{"formula": "tetragonal TaNb2Rh3", "sg": "No. 123", "case": "W on the Ta site, 1 in 4", "xc": "r2SCAN+rVV10", "substitution energy [eV]": 0.72}
{"formula": "WMo3Se6Te2", "sg": "Cm", "case": "Br substituting for Se (site 6 of 6), 1 in 12", "xc": "r2SCAN+SOC", "remark": "doubtful: it includes the strain energy of another functional's geometry", "substitution energy [eV]": 1.22}
{"formula": "tetragonal Zr2Ni2Au", "sg": "No. 127", "case": "Ti on the Zr site, 1 in 12", "xc": "r2SCAN meta-GGA", "substitution energy [eV]": 0.40}
{"formula": "omega-phase titanium", "case": "substitutional Ni impurity (14-fold site), 1 in 36", "xc": "HSE06 hybrid DFT", "substitution energy [eV]": 0.99}
{"formula": "orthorhombic Al2MnWO8", "sg": "No. 65", "case": "Mg on the Al site, 1 in 4", "xc": "DFT (PBEsol)", "substitution energy [eV]": 2.46}
{"formula": "tetragonal Pd5GaP", "sg": "No. 123", "case": "Zn on the Ga site, 1 in 4", "xc": "r2SCAN+D3(BJ)+SOC", "remark": "doubtful: it includes the strain energy of another functional's geometry", "substitution energy [eV]": 0.43}
{"formula": "monoclinic BiIn3Se6", "sg": "No. 11", "case": "Hf on the Bi site, 1 in 4", "xc": "DFT-LDA", "remark": "doubtful: it includes the strain energy of another functional's geometry", "substitution energy [eV]": -2.12}
{"formula": "hexagonal Mg4Pd2GaAl", "sg": "No. 187", "case": "Pt on the Pd site (next to 3 Al and 8 Mg), 1 in 8", "xc": "DFT (PBEsol)", "substitution energy [eV]": -0.76}
{"formula": "Chevrel-phase SrMo6Se8", "case": "P on the Se site (3-fold site), 1 in 16", "xc": "r2SCAN meta-GGA", "substitution energy [eV]": 1.18}
{"formula": "tetragonal Sr8Sb5Te", "sg": "No. 82", "case": "Ca on the Sr site (site 1 of 2), 1 in 16", "xc": "DFT (PBEsol)", "substitution energy [eV]": 0.13}
{"formula": "β-diniobium carbide", "case": "Ce on the Nb site, 1 in 18", "xc": "r2SCAN meta-GGA", "substitution energy [eV]": 2.51}
{"formula": "Nb2AlC MAX phase", "sg": "No. 194", "case": "F on the C site, 1 in 8", "xc": "r2SCAN meta-GGA", "substitution energy [eV]": 0.38}
{"formula": "Fe2AlGe", "sg": "Fm-3m", "case": "Si substituting for Ge, 1 in 8", "xc": "r2SCAN+rVV10", "substitution energy [eV]": -1.05}
{"formula": "orthorhombic In3Ga5P8", "sg": "No. 38", "case": "Sn on the P site (site 1 of 5), 1 in 16", "xc": "r2SCAN meta-GGA", "remark": "doubtful", "substitution energy [eV]": 2.02}
{"formula": "trigonal AlNbCN", "sg": "No. 156", "case": "Cl on the C site, 1 in 9", "xc": "HSE06 hybrid DFT", "substitution energy [eV]": -0.54}
{"formula": "tetragonal Y5Te", "sg": "No. 123", "case": "Br on the Te site, 1 in 4", "xc": "r2SCAN meta-GGA", "substitution energy [eV]": 0.79}